DFT results

With HSE06-D3(BJ)//r²SCAN+rVV10, we obtain for the etch reaction LaF3(s) + 3 Hacnac(g) → La(acnac)3(g) + 3 HF(g) (acnac = 4-iminopent-2-en-2-olate) of LaF3 bulk phase in P-3c1 (remark: only r2SCAN+rVV10 has a lab check's verdict) an overall reaction energy, normalized per atom removed of 4.72 eV.
Calculations on an O atom (bonded to 2 Ga and 1 Zn at 1.87 to 1.90 Å) in amorphous oxide with a metal composition of In:Ga:Zn = 1:4:1 (defect-free, quenched sample 5) with DFT-r2SCAN (remark: such values missed their lab check; a learned potential made the glass) yield a ¹⁷O quadrupole coupling constant (C_Q) of 6.78 MHz and an asymmetry parameter of the nuclear quadrupole interaction of 0.21.
With rev-vdW-DF2, we obtain for HI adsorbed on Si-terminated Mo3Si(110) precovered with 5.9 I per nm² (1.35 nm² cell) an adsorbate net charge from Bader charge analysis of -0.03 e, a Δφ on adsorption of 0.14 eV and a highest harmonic vibrational frequency of the adsorbate of 2047 cm⁻¹.
With HSE06 on r²SCAN geometries, we obtain for an O atom (bonded to 3 Zn; 3.80 Å from the defect) at interstitial H (charge -1; as a hydroxyl; nearest metals Zn at 2.2 Å, Zn at 2.5 Å, Zn at 2.6 Å, In at 2.8 Å and In at 2.9 Å) in amorphous In-Zn oxide (In:Zn = 1:2) (remark: such values missed their lab check; a learned potential made the glass; it may ionize in a larger cell; metals trap two of the electrons, and in HSE06 such forms are almost never as stable as charge +1) a ¹⁷O quadrupole coupling constant (C_Q) of 3.92 MHz.
Calculations on a C atom (in a molecule with no bond to the surface; bonded to 3 H and N; one of 6 alike) of intact adsorbed ZrCp(NMe2)3 on α-cristobalite SiO2(101) surface with 4.9 single silanol groups per nm² (coverage 0.61 per nm²) with HSE06 ΔSCF on r²SCAN+rVV10 geometries (remark: its lab check passed, but had no case like this; at best metastable, as a reacted form is lower) yield a BE(C 1s) relative to E_vac of the surface prior to adsorption (single-line experimental calibration) of 290.89 eV.
With r²SCAN ΔSCF on r²SCAN+rVV10 geometries, we obtain for a W atom (bonded to 6 F, and to 2 O of the surface) of intact adsorbed WF6 on hydroxylated (-111) face of monoclinic-phase ZrO2 bearing 4.5 bridging OH groups per square nanometer (coverage 0.75 per nm²) (remark: its lab check passed, but had no case like this; its calibration, in a metal, may not carry over; a bond of the surface opens; less sure, as electrons probably drifted into a level that the hole pulls down; functionals disagree widely; less sure for a transition metal in a compound) a BE(W 4f7/2) relative to E_vac of the surface prior to adsorption (single-line experimental calibration) of 42.01 eV.
Calculations on the fluorine–yttrium complex (F(O)–Y(Ti)) in anatase TiO2 (charge +1, spin 1/2, about C2v symmetry, nucleus: Ti with 6 O at 1.82 to 2.14 Å, 2.14 Å from the atom with the most spin, mean of 2 alike) with r²SCAN on HSE06 geometries (remark: a lower, rearranged state exists; in a test radical the isotropic part was over 25% off the all-electron value) yield an A_iso(⁴⁷Ti) of 3.92 MHz and a ⁴⁷Ti anisotropic hyperfine coupling b (A∥ = a + 2b) of -0.17 MHz.
Calculations on the magnesium–nitrogen complex (Mg(Hf)–N(O)) in monoclinic HfO2 (charge 0, spin 1/2, on the O site with 3 Hf at a mean 2.08 Å, about C1 symmetry, nucleus: O with 3 Hf at 2.14 to 2.18 Å and 1 Mg at 2.29 Å, 2.67 Å from the atom with the most spin) with r²SCAN on HSE06 geometries yield a site spin magnetisation (Voronoi-cell integration) of 0.021 electrons.